a-InGaZnO (In:Ga:Zn = 1:1:2) with one O atom replaced by Cl (avg. over sites) was studied in DD-PBE0 (remark: a learned potential made the glass; not checked against measurements; some of its traps are shallow in r2SCAN, and may ionise in a larger cell), where its E_c − ε(-1/+1) equals -0.53 eV.
A Mg interstitial (Mg_i) in tungstic oxide (P2_1/c, monoclinic) was studied in HSE06 (remark: a lower state may be missing; a less sure level; the host's gap is unsure; this method missed its lab check), where its E_c − ε(+1/+2) equals 0.16 eV.
hydrogen interstitial (H_i) in a-In-Hf-Zn-O with In:Hf:Zn = 3:1:2 (sample #2, 145 atoms) was studied in HSE06 (remark: a learned potential made the glass; not checked against measurements; the RPA puts such levels lower in energy), where its position of the (+1/-1) defect level below the bottom of the conduction band (energetically most favourable site for each charge, hydride centres only at -1) equals -0.71 eV and its (+1/-1) charge transition level below the conduction band minimum, between the most stable site of each charge state equals -0.65 eV.
a V_O filled by one H in amorphous In-Si-O, In:Si = 14:1 (avg. over sites) was studied in r2SCAN (remark: a learned potential made the glass; not checked against measurements; the RPA puts such levels lower in energy; some of its traps are shallow in r2SCAN, and may ionise in a larger cell; leaves out sites that trap nothing; at some sites another trap is over 1 eV lower), where its E_c − ε(-1/+1) equals -1.28 eV and its depth of the ε(+1/-1) transition level below the CBM, after any downhill hop at each charge equals -1.49 eV.
Within HISS, one F atom replacing one O atom in a-InGaZnO4 cooled at a rate of 3 K ps⁻¹ (O site, originally CN = 3 with r(O–Ga) = 1.89, 1.89, 1.92 Å) (remark: a learned potential made the glass; not checked against measurements; one site in one model; one of its charges may have a lower form; includes a lasting rearrangement of the glass) is found to have an E_c − ε(-1/+1) of -0.49 eV.
Within HSE06, Hf at the Li position (Hf_Li) in ferroelectric lithium metaniobate (remark: spin-orbit coupling matters here, and is left out; less sure for a partly filled d or f shell; the host's gap is unsure) is found to have an E_c − ε(+2/+3) of 0.81 eV.
Interstitial P in Si2ON2 (Cmc21) was studied in HSE06 (remark: a lower state may be missing; the host's gap may be too narrow; this method missed its lab check), where its E_c − ε(-3/-1) equals 1.33 eV.
oxygen interstitial (O_i) in amorphous In-Ga oxide with In:Ga = 3:1 (where, in charge state 0, a peroxide bond joins an O lying 2.11 and 2.13 Å from two In atoms to an O lying 2.12 Å from In and 2.14 Å from Ga) was studied in HSE06 (remark: a learned potential made the glass; not checked against measurements, and a related check on crystals missed; the RPA puts such levels lower in energy; one site in one model; includes a lasting rearrangement of the glass), where its E_c − ε(-2/0) equals 0.82 eV.
O vacancy in amorphous Ga–Sn–Zn–O with a cation ratio Ga:Sn:Zn of 1:2:4 (avg. over sites) was studied in DD-PBE0 (remark: a learned potential made the glass; not checked against measurements; some of its traps are shallow in r2SCAN, and may ionise in a larger cell), where its E_c − ε(0/+2) equals 0.37 eV, its depth of the ε(+2/0) transition level below the CBM, after any downhill hop at each charge equals 0.36 eV and its E_C − ε(+2/0), both charge states at one site equals 0.59 eV.
Within HISS, self-trapped holes (a peroxide at charge +2) in amorphous Ga-Zn oxide (Ga:Zn = 2:1) (within a few Å of an O site at E_V, initially d(O–Ga) = 1.82 Å and d(O–Zn) = 1.85, 1.91 Å) (remark: a learned potential made the glass; not checked against measurements, and a related check on crystals missed; one site in one model) is found to have an E_c − ε(0/+2) of 2.91 eV and an ε(0/+2) − E_v of 1.20 eV.
Within dielectric-dependent range-separated hybrid r2SCAN, Zn on B's site beside an adatom of H in free-standing monolayer h-BN (remark: the conduction band edge is a weakly bound state; such values missed their lab check) is found to have an E_c − ε(0/+1) of 7.15 eV, an E_c − ε(-1/0) of 2.31 eV and an E_c − ε(-2/-1) of 0.27 eV.
hydrogen interstitial (H_i) in a-In-Al-Zn-O with In:Al:Zn = 3:1:2 (sample #4, 154 atoms) was studied in r2SCAN (remark: a learned potential made the glass; not checked against measurements; the RPA puts such levels lower in energy), where its position of the (+1/-1) defect level below the bottom of the conduction band (energetically most favourable site for each charge, hydride centres only at -1) equals -1.12 eV and its (+1/-1) charge transition level below the conduction band minimum, between the most stable site of each charge state equals -0.84 eV.